r2SCAN ΔSCF on r2SCAN+rVV10 geometries predicts that a Zr atom (in C9H24N3Zr; bonded to 3 N, and to 3 O of the surface) of the adsorbed product of the step O-H* + Zr(NEtMe)4 → O-Zr(NEtMe)3* + HNEtMe on hydroxylated monoclinic ZrO2(001) surface (7.5 bridging OH/nm²) (θ = 0.93 nm⁻²) (remark: its lab check passed, but had no case like this; the product may have lower forms; less sure for a transition metal in a compound) has a Zr 3d5/2 core-level shift with respect to the substrate line of -0.94 eV, an initial-state contribution to the Zr 3d5/2 core-level shift relative to the substrate peak of -0.87 eV and a final-state relaxation term in BE(Zr 3d5/2) − BE(substrate Zr 3d5/2) of -0.07 eV.
PBEsol ΔSCF on r2SCAN+rVV10 geometries gives a Zr atom (bonded to 4 Cl, and to 2 N of the surface) of intact adsorbed ZrCl4 on a-Si2N2O terminated by NH2 (1.7 nm⁻²), OH (3.4 nm⁻²) and NH (3.4 nm⁻²) (θ = 0.85 nm⁻²) (remark: not checked against measurements; one small patch, and a learned potential made the glass; the surface is metastable, as it has a lower form; less sure for a transition metal in a compound) a zirconium 3d5/2 core-electron binding energy shift (ΔCEBE) from Zr bonded to 4 Cl in gaseous ZrCl4 of -2.00 eV.
HSE06 ΔSCF on r2SCAN+rVV10 geometries gives a Zr atom (in H2O2Zr; bonded to 2 O, and to 2 O of the surface) of the adsorbed product of the step O-H* + O-Zr(OH)3* → (O)2Zr(OH)2* + H2O (earlier: ZrCl4 binds at O-H and loses Cl as HCl, then H2O replaces the grafted group's Cl with OH, releasing HCl (three times)) on surface-hydroxylated m-HfO2(-111) (2.3 OH_t and 2.3 OH_br per nm²) (θ = 0.76 nm⁻²) (remark: not checked against measurements; the product may have lower forms; less sure for a transition metal in a compound) a zirconium 3d5/2 core-electron binding energy shift (ΔCEBE) from Zr bonded to 4 Cl in gaseous ZrCl4 of -2.35 eV.
HSE06 ΔSCF on r2SCAN+rVV10 geometries gives a Zr atom (bonded to 3 N and 5 C, and to O of the surface) of intact adsorbed ZrCp(NMe2)3 on dried amorphous SiO2 substrate with exposed, strained silicon sites and 1.4 × 10¹⁴ free OH groups per cm² (θ = 0.69 nm⁻²) (remark: not checked against measurements; one small patch, and a learned potential made the glass; the surface is metastable, as it has a lower form; partly dissociated, with a bond stretched by over 18%; at best metastable, as a reacted form is lower; less sure for a transition metal in a compound) a core-electron binding-energy shift, Zr 3d5/2, relative to Zr bonded to 3 N and 5 C in ZrCp(NMe2)3 gas of 2.12 eV.